DFT results

* SiO2/GaN (polar faces), N atom (bonded to 1 Ge at 1.78 Å and 3 Ga at 2.04 to 2.06 Å; bonded to the added Ge; 1.3 Å into the GaN from the interface at the Ga face (0001) of GaN) at a Ga dangling bond (backed by three N) with Ge in place of the Ga (charge +2; 1.2 Å into the GaN from the interface at the Ga face (0001) of GaN) in a stack: r²SCAN ΔSCF on HSE06 geometries (remark: atoms' shifts narrowly missed their lab check; one small model of the interface) core-level N 1s binding-energy shift (relative to the mean line inside the GaN without the defect) 1.59 eV
* non-crystalline HfO2 carrying 6.7 OH per nm² of surface, N atom (bonded to H, and to O and 2 Hf of the surface) of intact adsorbed NH, θ = 0.84 nm⁻²: r²SCAN ΔSCF on r²SCAN+rVV10 geometries (remark: not checked against measurements; one small patch, and a learned potential made the glass; a bond of the surface opens) core-level N 1s binding-energy shift (relative to N bonded to 3 H in gaseous NH3) -2.14 eV, initial-state part of the N 1s shift (relative to N bonded to 3 H in gaseous NH3) 0.97 eV, final-state (screening) part of the N 1s shift (relative to N bonded to 3 H in gaseous NH3) -3.11 eV
* α-cristobalite SiO2(101) slab with a surface F density of 4.9 atoms/nm², N atom (bonded to 2 C and Si, and to Si of the surface) of intact adsorbed SiMe2(NMe2)2, θ = 0.61 nm⁻²: HSE06 ΔSCF on r²SCAN+rVV10 geometries (remark: not checked against measurements) core-level N 1s binding-energy shift (relative to N bonded to 2 C and Si in gaseous SiMe2(NMe2)2) 2.08 eV
* bare Ir(111) slab, N atom (in C2H6N; bonded to 2 C, and to Ir of the surface) of the adsorbed product of the step Ti(NMe2)3* → Ti(NMe2)2* + NMe2* (earlier: Ti(NMe2)4 dissociates at its bond to NMe2), θ = 0.98 nm⁻²: RPBE ΔSCF on r²SCAN+rVV10 geometries (remark: not checked against measurements; the product may have lower forms) core-level N 1s binding-energy shift (relative to N bonded to 2 C and Ti in gaseous Ti(NMe2)4, after adding the adsorbate-free surface's work function) 0.03 eV
* bare hexagonal La2O3(0001), N atom (bonded to 2 C and Hf) of intact adsorbed Hf(NMe2)4, coverage 0.83 per nm²: PBEsol ΔSCF on r²SCAN+rVV10 geometries (remark: not checked against measurements; a little less sure, as it converged slowly) core-level N 1s binding-energy shift (relative to N bonded to 2 C and Hf in gaseous Hf(NMe2)4) -1.21 eV
* Si3N4/Al0.25Ga0.75N (polar faces), N atom (bonded to 2 Al at 1.83 to 2.02 Å and 2 Ga at 1.90 Å; 4.6 Å from the defect's centre; 1.3 Å into the Al0.25Ga0.75N from the interface at the N face (000-1) of Al0.25Ga0.75N) at an N vacancy (charge 0; spin moment 1 μB; 5.8 Å into the Al0.25Ga0.75N from the interface at the N face (000-1) of Al0.25Ga0.75N) in a stack: HSE06 ΔSCF (remark: atoms' shifts narrowly missed their lab check; one small model of the interface; the mean of any spin-split line) core-level N 1s binding-energy shift (relative to the same atom without the defect) 0.89 eV
* SiO2/Si3N4 interface, N atom (bonded to 3 Si at 1.75 to 1.76 Å; 4.8 Å from the defect's centre; 5.0 Å into the amorphous Si3N4 from the other interface) at an N vacancy (charge -3; 6.2 Å into the amorphous Si3N4 from the interface) in a stack: PBEsol ΔSCF on HSE06 geometries (remark: atoms' shifts narrowly missed their lab check; one small model of the interface; not converged with the cell's size) core-level N 1s binding-energy shift (relative to the same atom without the defect) -1.26 eV, initial-state part of the N 1s shift (relative to the same atom without the defect) -1.29 eV, final-state (screening) part of the N 1s shift (relative to the same atom without the defect) 0.03 eV
* Al2O3/Al0.25Ga0.75N(0001), N atom (bonded to 2 Al at 1.89 to 2.15 Å and 2 Ga at 1.94 to 1.96 Å; 3.2 Å from the defect's centre; 0.8 Å into the Al0.25Ga0.75N from the interface at the N face (000-1) of Al0.25Ga0.75N) at an N dangling bond (backed by three Al) (charge 0; spin moment 1 μB; 1.3 Å into the Al0.25Ga0.75N from the interface at the N face (000-1) of Al0.25Ga0.75N) in a stack: HSE06 ΔSCF (remark: atoms' shifts narrowly missed their lab check; one small model of the interface; the glass has partly ordered; the mean of any spin-split line) core-level N 1s binding-energy shift (relative to the same atom without the defect) 0.02 eV
* β-Si3N4(0001) surface with 6.0 NH2 and 6.0 NH groups per nm², N atom (in C8H21N3Ta; bonded to 2 C and Ta) of the adsorbed product of the step N-Ta(NtBu)(NEt2)2* + NH3 → N-Ta(NtBu)(NH2)(NEt2)* + HNEt2 (earlier: Ta(NtBu)(NEt2)3 binds at N-H and loses NEt2 as HNEt2), θ = 0.67 nm⁻²: HSE06 ΔSCF on r²SCAN+rVV10 geometries (remark: not checked against measurements; the product may have lower forms) core-level N 1s binding-energy shift (relative to N bonded to 2 C and Ta in gaseous Ta(NtBu)(NEt2)3) -0.64 eV
* ZnO(10-10) (wurtzite, clean surface), N atom (in FN; bonded to F, and to O of the surface) of reacted NF3 (split into FN (on O) and 2 × F (on Zn)), θ = 0.75 nm⁻²: PBEsol ΔSCF on r²SCAN+rVV10 geometries (remark: not checked against measurements; other products may be lower; less sure, as electrons probably drifted into a level that the hole pulls down; functionals disagree widely) core-level N 1s binding-energy shift (relative to N bonded to 3 F in gaseous NF3) -6.53 eV
* h-boron nitride, O_N–B_N complex, at the measured lattice, charge -1, atom: N with 3 B at 1.42 to 1.53 Å, 2.8 Å from the defect: r²SCAN ΔSCF (remark: such values missed their lab check) core-level N 1s binding-energy shift (relative to the perfect crystal) -1.83 eV, initial-state part of the N 1s shift (relative to the perfect crystal) -1.65 eV, final-state (screening) part of the N 1s shift (relative to the perfect crystal) -0.18 eV
* cubic gallium phosphide, V_P–N_P complex, charge -1, atom: N with 4 Ga at 2.02 to 2.08 Å, part of the defect: r²SCAN ΔSCF (remark: such values missed their lab check; one k-point can split like atoms by about 0.3 eV) core-level N 1s binding-energy shift (relative to N on P's site at charge 0) -0.53 eV, initial-state part of the N 1s shift (relative to N on P's site at charge 0) -0.47 eV, final-state (screening) part of the N 1s shift (relative to N on P's site at charge 0) -0.06 eV
* bare Ge(100) in the p(2×2) buckled-dimer reconstruction, N atom (in C6H18HfN3; bonded to 2 C and Hf) of the adsorbed product of the step Hf(NMe2)3* → Hf(NMe2)2* + NMe2* (earlier: Hf(NMe2)4 dissociates at its bond to NMe2), θ = 0.78 nm⁻²: HSE06 ΔSCF on r²SCAN+rVV10 geometries (remark: not checked against measurements; the product may have lower forms; less sure, as electrons probably drifted into a level that the hole pulls down) core-level N 1s binding-energy shift (relative to N bonded to 2 C and Hf in gaseous Hf(NMe2)4) 0.49 eV
* bare Ni(111) slab, N atom (in C2H6N; bonded to 2 C, and to 2 Ni of the surface) of the adsorbed product of the step Ti(NMe2)4 → Ti(NMe2)3* + NMe2*, θ = 1.20 nm⁻²: r²SCAN ΔSCF on r²SCAN+rVV10 geometries (remark: not checked against measurements; the product may have lower forms) core-level N 1s binding-energy shift (relative to N bonded to 2 C and Ti in gaseous Ti(NMe2)4, after adding the adsorbate-free surface's work function) 0.19 eV, initial-state part of the N 1s shift (relative to N bonded to 2 C and Ti in gaseous Ti(NMe2)4, after adding the adsorbate-free surface's work function) 2.59 eV, final-state (screening) part of the N 1s shift (relative to N bonded to 2 C and Ti in gaseous Ti(NMe2)4, after adding the adsorbate-free surface's work function) -2.40 eV
* HfO2/GaN(0001), N atom (bonded to 4 Ga at 1.91 to 2.00 Å; 2.0 Å from the defect's centre; 1.5 Å into the GaN from the interface at the Ga face (0001) of GaN) at a Ga dangling bond (backed by three N) (charge 0; spin moment 1 μB; 0.7 Å into the GaN from the interface at the Ga face (0001) of GaN) in a stack: HSE06 ΔSCF (remark: atoms' shifts narrowly missed their lab check; one small model of the interface; the mean of any spin-split line) core-level N 1s binding-energy shift (relative to the same atom without the defect) -0.09 eV
* bare W(110) slab, N atom (bonded to 2 C and Hf, and to W of the surface) of intact adsorbed HfCp(NMe2)3, θ = 0.88 nm⁻²: r²SCAN ΔSCF on r²SCAN+rVV10 geometries (remark: not checked against measurements; partly dissociated, with a bond stretched by over 18%) core-level N 1s binding-energy shift (relative to N bonded to 2 C and Hf in gaseous HfCp(NMe2)3, a mean over 3 such atoms, after adding the adsorbate-free surface's work function) 0.51 eV, initial-state part of the N 1s shift (relative to N bonded to 2 C and Hf in gaseous HfCp(NMe2)3, a mean over 3 such atoms, after adding the adsorbate-free surface's work function) 2.60 eV, final-state (screening) part of the N 1s shift (relative to N bonded to 2 C and Hf in gaseous HfCp(NMe2)3, a mean over 3 such atoms, after adding the adsorbate-free surface's work function) -2.09 eV